zinc-blende GaP, Os_Ga center, net magnetization 2 μB (q = -1), 3 μB (q = -2) by r²SCAN (remark: the spin is unsure; such barriers missed their lab check, and real ones can be far lower) => classical electron capture barrier at charge -1 from the configuration coordinate diagram 0.00 eV, activation barrier for capture of an electron at charge -1, Marcus model 0.00 eV
MgZnO2 (Pmc21) with Sb on 3.12% of the Zn sites (6.6×10²⁰ cm⁻³), ordered alloy, periodic array of neutral dopants, at the undoped r2SCAN lattice, a competing form, site symmetry m by r²SCAN (remark: not checked against measurements) => energy relative to the preferred form with site symmetry m 0.00 eV, mean radius R_1 of the first coordination shell of Sb 2.139 Å, shortest nearest-neighbour bond length at the antimony atom 2.118 Å, largest first-shell Sb–neighbor separation 2.179 Å, Sb displacement from the substitutional site 0.09 Å
hydroxylated α-Al2O3(0001), with 15.3 bridging OH per nm², reaction O-H* + O-SiH(NMe2)2* → (O)2SiH(NMe2)* + HNMe2 (later ligand exchange; following O-H* + SiH(NMe2)3 → O-SiH(NMe2)2* + HNMe2; the grafted Si is bonded to one O of the surface), 1.37 nm² cell by r2SCAN+rVV10 (remark: not checked against measurements; other bonds change too; the by-product is still bonded) => energy of reaction to the adsorbed products (desorption not included) 0.20 eV, ΔE_des of the gaseous product 0.45 eV
Ni atom dissolved interstitially in amorphous Ga2O3, +2 charge state, Fermi level at the middle of the gap, averaged over supercells using the most stable site in each by r2SCAN+rVV10 on r2SCAN geometries (remark: not checked against measurements; a learned potential made the glass) => dissolution energy relative to bulk Ni -1.33 eV, E_sol (ref. free Ni atom) -6.18 eV
clean Si(001)-2×1, band of the antisymmetric Si-C stretch of C bonded to four Si (the higher in wavenumber of 2 such; one mode per cell) at the reacting site after the step Si2H6(g) → Si2H5* + H* (at the two atoms of one dimer (bare Si and bare C)), 2.4 nm² cell by r2SCAN+rVV10 (remark: the product may have lower forms; less sure, as it couples to atoms that were held) => weight of the assigned motion in the band 47 %
greenockite (CdS), Be_Cd center by r2SCAN+rVV10 with HSE06 band edges => stable dopant charge state q (the only one) 0.00 e
monoclinic HfO2 (P21/c, no. 14), vanadium incorporated on the Hf sublattice, defect charge +2, electron spin 1/2, point symmetry ~C1 by r2SCAN on HSE06 geometries (remark: a lower, rearranged state exists) => total spin population on the Hf atoms -0.03 electrons, total spin population on the O atoms 1.05 electrons, total spin population on the V atoms -0.01 electrons
Si(NH2)(NHSiH3)3 + H2O2 → SiH3(NH2) + Si(NH2)(OOH)(NHSiH3)2 (in water), 1 M undissociated species in pure water, implicit solvent only by r2SCAN-D4/SMD//B3LYP-D4 (remark: checked against only a few measurements) => ΔG_rxn at 25 °C -29.6 kJ mol⁻¹
reaction Ir(C2H4)2(Cp)* → Ir(C2H4)2* + (Cp)* on Ir(111) precovered with 1.9 (Cp) per nm², 1.61 nm² of surface per periodic cell by optB88-vdW//rev-vdW-DF2 (remark: the same calculation in rev-vdW-DF2 missed its lab check on clean surfaces' barriers; the layer has a lower arrangement that the search missed; the path may rise further; only an estimate, as no saddle converged) => reaction barrier measured from the adsorbed reactant 0.97 eV
Al1 Ni1 (Pm-3m, no. 221), Be diffusion by exchange with a vacancy, substitutional on the Ni site, paired with V_Ni by r²SCAN => magnetic moment of Be at the transition state 0 μB, transition-state relaxation volume 3.2 Å^3, d_min(Be-Ni) at the TS 1.98 Å, d_min(Be-Al) at the TS 2.41 Å
N2 O1 Si2 (Cmc21, no. 36), Al_Si–N_O center, charge 0, spin 1, about C1 symmetry, nucleus: O with 2 Si at 1.62 to 1.63 Å, 5.16 Å from the atom with the most spin by r2SCAN on HSE06 geometries => C_Q(¹⁷O) -5.03 MHz, net spin within the atom's Voronoi cell 0.003 electrons
clean Cu(100) + 1.0 Cl/nm², recoil ejection of Cu from the surface, surface-normal outward recoil, E_r = 5.337 eV, Cu with 8 Cu-Cu / 1 Cu-Cl bonds to the surface, 1.67 Å below the topmost atom, lateral cell 1.01 nm², 0 K, one trajectory by r2SCAN molecular dynamics => maximum restoring force on the Cu atom 2.20 eV/Å, outward z-displacement of Cu at max. force 0.92 Å, emission angle with respect to the normal at the moment the copper escapes the surface 41 degrees, lateral KE of the ejected Cu as it comes clear 0.15 eV, kinetic energy in the slab upon escape of the copper atom 0.41 eV, largest substrate-atom displacement u_max at the instant the emitted Cu gets clear 0.26 Å
amorphous In-Ga-Zn oxide (In:Ga:Zn = 3:1:1), O atom (bonded to 3 In and 1 Zn; 3.75 Å from the defect) at interstitial H (charge -1; as H on metal; nearest metals Zn at 1.9 Å, In at 1.9 Å, In at 2.1 Å, In at 3.1 Å and In at 3.2 Å) by HSE06 on r2SCAN geometries (remark: such values missed their lab check; a learned potential made the glass; usually not the lowest form at this charge; includes a lasting rearrangement of the glass) => ¹⁷O quadrupole coupling constant (C_Q) 2.65 MHz
HCOOH adsorbed on Mo(110) precovered with 1.1 PhMe per nm², 1.75 nm² of surface per periodic cell by r2SCAN+rVV10//rev-vdW-DF2 (remark: the same calculation in rev-vdW-DF2 missed its lab check on clean surfaces; the clean surface's cell may differ in width) => ΔΔE_ads vs. clean surface (positive = weaker binding) 0.00 eV
bare amorphous-InGaZnO4 surface, band of the antisymmetric deformation of CH3 bonded to Ga (mixed with the antisymmetric deformation of CH3 bonded to Al; 2 modes per cell) at the reacting site before the step AlMe2* → AlMe* + Me* (earlier: AlMe3 monomer dissociates at its bond to Me), cell covering 1.2 square nanometres by rev-vdW-DF2 (remark: not checked against measurements; one small patch, and a learned potential made the glass) => infrared intensity I_⊥ (per cell, field perpendicular to the surface plane) 2.7 km/mol
cubic BP, Pd_B center by HSE06 (remark: less sure for a partly filled d or f shell) => (+/0) charge transition level above the VBM 0.73 eV, (+/0) charge transition level below the CBM 1.23 eV, (0/-) charge transition level above the VBM 1.41 eV, (0/-) charge transition level below the CBM 0.55 eV
monoclinic ZrO2 (P21/c, no. 14), Ca_Zr–Si_Zr center, charge -2, atom: Si with 4 O at 1.62 to 1.70 Å, part of the defect by HSE06 ΔSCF on r2SCAN geometries (remark: such values missed their lab check; the frozen core may make Si's shifts 10 to 20% too large) => ΔE_B(Si 2p) relative to Si_Zr (q = 0) -0.72 eV
isolated Au(ads) on biaxially strained Pt(111) (ε = −1.5%, compressive) by transition-state theory on PBEsol with r2SCAN+rVV10's prefactor (remark: not checked against measurements) => single-path hopping rate in the most favourable direction at 25 °C 1.2e+09 s⁻¹, single-path hopping rate in the most favourable direction at 100 °C 4.9e+09 s⁻¹, single-path hopping rate in the most favourable direction at 250 °C 2.5e+10 s⁻¹, single-path hopping rate in the most favourable direction at 400 °C 6.1e+10 s⁻¹
hydroxylated (0001) slab of hexagonal La2O3 (OH coverage: 10.0 nm⁻²), C atom (bonded to H, O and 2 C) of intact adsorbed iPrOH, at a coverage of 0.83/nm² by r2SCAN ΔSCF on r2SCAN+rVV10 geometries (remark: not checked against measurements; one of several forms of this termination; the surface is metastable, as it has a lower form; a little less sure, as it converged slowly) => shift in C 1s binding energy relative to the C with H, O and 2 C neighbours in gaseous iPrOH -1.44 eV, final-state (screening) part of the C 1s shift (relative to C bonded to H, O and 2 C in gaseous iPrOH) -1.27 eV
SiH3CH3 adsorbed on Si-terminated MnP-type RhSi(011) (axes b < a < c) precovered with 8.8 CH3 per nm², 1.58 nm² cell by rev-vdW-DF2 (remark: this method missed its lab check on clean surfaces; the layer rearranges into a lower form than its reference; the search may have missed a lower arrangement of the layer; it binds differently on the clean surface) => ΔΔE_ads vs. clean surface (positive = weaker binding) 0.26 eV
bilayer of a-HfO2 on top of a-In2O3, O vacancy (charge 0; 1.3 Å into the amorphous In2O3 from the interface; nearest its centre are In at 1.8 Å, Hf at 2.3 Å and O at 2.4 Å) in a stack by PBEsol on HSE06 geometries (remark: atoms' shifts narrowly missed their lab check; one small model of the interface) => defect-induced O 1s BE shift in the initial-state approximation (one atom, 3.3 Å from the defect center) 0.21 eV, defect-induced In 3d BE shift in the initial-state approximation (one atom, 3.3 Å from the defect center) 0.16 eV, defect-induced O 1s BE shift in the initial-state approximation (one atom, 3.4 Å from the defect center) 0.05 eV, defect-induced O 1s BE shift in the initial-state approximation (one atom, 3.5 Å from the defect center) 0.13 eV, defect-induced In 3d BE shift in the initial-state approximation (one atom, 3.7 Å from the defect center) 0.19 eV
reaction Mo((CH3)3CN)2(N(CH3)2)2(g) + 2 SiH3N(CH3)2(g) → MoSi2(s) + 2 CH3C(CH2)CH3(g) + 4 CH3NCH2(g) + 6 H2(g) + N2(g) by r2SCAN+rVV10//rev-vdW-DF2 (remark: this method missed its lab check, putting depositions too far uphill) => ΔE_el for the reaction 5.80 eV, Gibbs reaction energy at 200 °C, all gases at 1 bar each -1.88 eV, Gibbs reaction energy at 300 °C, all gases at 1 bar each -3.23 eV, Gibbs reaction energy at 400 °C, all gases at 1 bar each -4.58 eV
the aqueous cleavage of the Sn-O bond of SnF3-OSi(OH)3 (a cluster model of a silicate of Sn) by F⁻, 3 further explicit waters, etchant at 1 mol/L, a path on which the metal first binds the new group by ωB97M-V/C-PCM//B3LYP-D4 (remark: this method missed its lab check; no saddle was found, so a constrained structure stands in for it; includes the metal's uptake of water; the metal may hold too few waters; forms with a further bridge, which can be much lower, were left out) => Gibbs energy ΔG of the Sn–O bond-breaking transition state TS3 at 25 °C referenced to infinitely separated reactants -115.5 kJ mol⁻¹
zinc-blende GaAs (F-43m), Sn on Ga's site next to a vacancy of As, charge +1, spin 1/2, about Cs symmetry, nucleus: As with 4 Ga at 2.44 to 2.50 Å, 2.5 Å from the atom with the most spin by HSE06 (remark: this charge is never the stable one) => C_Q(⁷⁵As) 18.1 MHz, asymmetry of the EFG tensor 0.59, net spin within the atom's Voronoi cell 0.051 electrons, s-projected spin magnetization within the atom's PAW sphere 0.005 electrons, PAW-sphere p spin population of the atom 0.019 electrons, atomic d spin population ρ_d (PAW sphere) 0.002 electrons
otherwise H-passivated C(110) diamond surface, reaction B(CH3)3(g) → B(CH3)2* + CH3* (dissociative adsorption) at two bonded surface atoms (bare C and bare C), cell cross-section 1.07 nm² parallel to the surface by r2SCAN+rVV10 => net Bader charge of the reacting B atom at the saddle point 1.87 e
elementary step SiH2Cl2(ads) → SiH2Cl(ads) + Cl(ads) on CO-precovered (5.7 nm⁻²) δ-Ni2Si(100) with Ni termination, indexed in the b < a < c setting, 1.05 nm² of surface per periodic cell by optB88-vdW//rev-vdW-DF2 (remark: the same calculation in rev-vdW-DF2 missed its lab check on clean surfaces' barriers; the layer rearranges into a higher form than its reference, and a lower one may exist; the barrier may be too high, as the path starts above the reactants' lowest state; the saddle has no imaginary mode on a rigid slab; the barrier may be too low, as DFT didn't follow the whole path) => reverse reaction barrier with respect to separately adsorbed products 0.97 eV
gaseous MoClI, name: chloroiodomolybdenum by G0W0@ωB97X-D3(BJ)//ωB97X-D3(BJ) (remark: not checked against measurements) => binding energy of occupied level 1, counted from the highest, with levels of like energy grouped 8.5 eV, binding energy of occupied level 2, counted from the highest, with levels of like energy grouped 8.9 eV, binding energy of occupied level 3, counted from the highest, with levels of like energy grouped 9.5 eV, binding energy of occupied level 4, counted from the highest, with levels of like energy grouped 9.6 eV, binding energy of occupied level 5, counted from the highest, with levels of like energy grouped 10.0 eV, binding energy of occupied level 6, counted from the highest, with levels of like energy grouped 10.5 eV
Sr,W-codoped polar orthorhombic HfO2 (Pca2₁) with 6.25% Sr and 6.25% W on the cation sites, relaxed lattice parameters and positions (zero stress), one Hf28Sr2W2O64 SQS, no configurational averaging by LDA (remark: not checked against measurements) => a-axis lattice constant 5.195 Å, lattice parameter b 5.009 Å, c-axis lattice constant 5.029 Å
threefold-coordinated Si atom with one dangling bond and three Si neighbours, near the interface between Al2O3 and Si(001), 0.5 Å into the Si from interface 2, the lower (001) face of Si against Al2O3, total charge 0, reaction: among the atoms of Si• + HCl, a step that breaks O-H by HISS (remark: one path at one site in one model; an end point may not be fully relaxed; the path dips below its end; not checked against measurements) => energy change from the isolated neutral dangling bond and gaseous HCl to the final state 0.46 eV
an extra Na atom in amorphous HfSiO4, charge +1, Fermi level at mid-gap, mean over cells' lowest sites by HSE06 on r2SCAN geometries (remark: not checked against measurements; a learned potential made the glass; the glass settled further in some cells) => E_sol (ref. free Na atom) -3.79 eV
IrSi (Pnma), In on Ir's site by PBEsol on r2SCAN geometries (remark: not checked against measurements) => In impurity formation energy, referenced to bulk In and bulk Ir 1.93 eV
a free-standing (011) film of 8 cation layers cut from polar orthorhombic (Pca21) Hf0.5Zr0.5O2, polar axis c, Hf and Zr in alternate planes, with 3 × (O replaced by 2 F) on each face per 37 Å² cell by r2SCAN+rVV10 (remark: not checked against measurements) => percentage change from bulk in the separation of cation layers 2 and 3 (labelled from the positively polarised face) 8.4 %, percentage change from bulk in the separation of cation layers 3 and 4 (labelled from the positively polarised face) 0.8 %, percentage change from bulk in the separation of cation layers 4 and 5 (labelled from the positively polarised face) 2.0 %, percentage change from bulk in the separation of cation layers 5 and 6 (labelled from the positively polarised face) -1.6 %, percentage change from bulk in the separation of cation layers 6 and 7 (labelled from the positively polarised face) 9.9 %